Calculated properties

AlAs$_2$Ga (space group P2$_1$/m) by HSE => calculated band gap 0.85 eV